Computed values

| formula | space group | method | shear modulus μ [GPa] | Young modulus [GPa] | lateral contraction ratio ν | density ρ [g cm⁻³] | bulk modulus B [GPa] | universal anisotropy | measured |
|---|---|---|---|---|---|---|---|---|---|
| HfV2O6 | #8 | r2SCAN+U | 79.1 | 206 | 0.30 | 6.20 | 168 | 0.71 | - |
| HgReO4 | P21/c | r2SCAN+rVV10 | 11.9 | 31.0 | 0.30 | 7.62 | 24.7 | 1.3 | HgReO4 (phase not stated): density = 7.23 g/cm³ |
| NbMoTe4 | #6 | r2SCAN+rVV10 | 27.8 | 67.7 | 0.22 | 7.39 | 34.8 | 1.6 | - |
| C14H28CoN2O12 | P-1 | r2SCAN+U+rVV10 | 10.1 | 26.3 | 0.30 | 1.65 | 18.5 | 7.4 | - |
| LaCoRhGa2 | #11 | r²SCAN | 40.1 | 106 | 0.32 | 8.11 | 95.2 | 0.29 | - |
| ScRuRhSi2 | #119 | r²SCAN | 87.0 | 224 | 0.29 | 6.53 | 177 | 0.32 | - |
| SrNiP | #64 | r²SCAN | 38.6 | 99.3 | 0.29 | 4.80 | 73.7 | 2.3 | - |
| V2Co2GaSb | #122 | r²SCAN | 80.2 | 208 | 0.30 | 7.66 | 172 | 0.05 | - |
| Rb3PS4 | Pnma | r2SCAN+rVV10 | 9.6 | 24.9 | 0.30 | 2.97 | 21.1 | 0.08 | - |
| WFe5Si4 | #123 | r²SCAN | 151 | 375 | 0.24 | 8.89 | 242 | 0.07 | - |
| Ba2GaTaO6 | #225 | r²SCAN | 92.8 | 236 | 0.27 | 7.88 | 172 | 0.58 | - |
| KZn13 | #226 | r²SCAN | 61.7 | 146 | 0.18 | 6.59 | 77.1 | 0.09 | - |
| Sr2V3O8 | #12 | r2SCAN+U | 45.0 | 120 | 0.33 | 4.46 | 116 | 0.87 | - |
| Rh3AgZn4 | P4/mmm | r²SCAN | 67.2 | 177 | 0.32 | 10.2 | 161 | 0.84 | - |
| BaCo(CO3)F2 | #173 | r2SCAN+U | 31.6 | 82.0 | 0.30 | 4.85 | 63.7 | 0.25 | - |
| ZrTiAs2Te2 | #44 | r²SCAN | 63.7 | 152 | 0.19 | 6.94 | 81.6 | 0.25 | - |